Calculated properties

Formula & Symmetry & Case & Functional & Result \\
\hline
Co2Pt3Ni2 & R3m, no. 160 & point defect Au_Pt (next to 3 Ni and 9 Pt), 8.33% Au & PBEsol & a-axis lattice constant 2.650 Å; c 44.30 Å; average bond length at the dopant site (12 nearest neighbors) 2.712 Å; relative change in volume per atom 0.545 % \\
CoAsO4 & Pnc2, no. 30 & point defect Ni_Co, 1 in 4 & r2SCAN & a-axis lattice constant 4.724 Å; b lattice parameter 4.262 Å; c 5.293 Å; average bond length at the dopant site (6 nearest neighbors) 1.936 Å; relative change in volume per atom 1.121 % \\
Zr2SnPtS8 & P-3m1, no. 164 & - & r2SCAN+rVV10 & a-axis lattice constant 3.634 Å; c 22.83 Å \\
Sn3Sb4 & C2/m, no. 12 & point defect Ga_Sn (site 1 of 3), 1 in 18 & PBEsol & a-axis lattice constant 7.462 Å; b lattice parameter 4.301 Å; c 25.03 Å; average bond length at the dopant site (6 nearest neighbors) 2.967 Å; relative change in volume per atom -0.748 % \\
WC-type RuB & - & point defect Sb_Ru, 1 in 18 & r2SCAN & a-axis lattice constant 2.903 Å; c 2.824 Å; average bond length at the dopant site (6 nearest neighbors) 2.386 Å; relative change in volume per atom 2.468 % \\
hexagonal Ga2S3 & P6_1, no. 169 & point defect Bi_S (site 3 of 3), 1 in 18 & r2SCAN & a-axis lattice constant 6.561 Å; c 18.15 Å; average bond length at the dopant site (2 nearest neighbors) 2.620 Å; relative change in volume per atom 3.002 % \\
TiPt6Sn & P4/mmm, no. 123 & point defect Pb_Sn, 1 in 4 & r2SCAN & a-axis lattice constant 3.974 Å; c 8.009 Å; average bond length at the dopant site (12 nearest neighbors) 2.900 Å; relative change in volume per atom 0.722 % \\
YTa3N6 & P2_1/m, no. 11 & point defect P_N (site 6 of 6), 1 in 24 & HSE06 & a-axis lattice constant 8.568 Å; b lattice parameter 3.182 Å; c 8.929 Å; average bond length at the dopant site (5 nearest neighbors) 2.469 Å; relative change in volume per atom 2.968 % \\
CdHg5Te6 & P1, no. 1 & point defect Au_Hg (site 3 of 5), 1 in 10 & r2SCAN & a-axis lattice constant 4.609 Å; b lattice parameter 8.001 Å; c 12.28 Å; average bond length at the dopant site (4 nearest neighbors) 2.727 Å; relative change in volume per atom -1.627 % \\
Ga4SnSb2Se & I-42m & As substituting for Sb, 1 in 10 & HSE06 & a-axis lattice constant 6.042 Å; c 12.13 Å; average bond length at the dopant site (4 nearest neighbors) 2.494 Å; relative change in volume per atom -1.149 % \\
TaMoAs4 & Cm, no. 8 & - & r2SCAN & a-axis lattice constant 9.219 Å; b lattice parameter 3.383 Å; c 7.753 Å \\
2H-CuAlO2 & P63/mmc & Ru substituting for Al, 25% Ru & r2SCAN & a-axis lattice constant 2.860 Å; c 11.52 Å; average bond length at the dopant site (6 nearest neighbors) 2.053 Å; relative change in volume per atom 3.100 % \\
LaRh2NiB & P2/m & - & r2SCAN & a-axis lattice constant 4.081 Å; b lattice parameter 4.262 Å; c 4.263 Å \\
MgZrO3 & R-3, no. 148 & point defect Ga_Mg, 1 in 8 & r2SCAN & a-axis lattice constant 5.328 Å; c 14.11 Å; average bond length at the dopant site (6 nearest neighbors) 2.067 Å; relative change in volume per atom -0.354 % \\
ordered Hf0.375Ti0.625N & R-3m, no. 166 & point defect Zr_Hf (site 1 of 2), 11.1% Zr & r2SCAN & a-axis lattice constant 3.079 Å; c 60.32 Å; average bond length at the dopant site (6 nearest neighbors) 2.256 Å; relative change in volume per atom 0.136 % \\
YPt2Al3 & P6/mmm, no. 191 & - & r2SCAN & a-axis lattice constant 5.378 Å; c 4.176 Å \\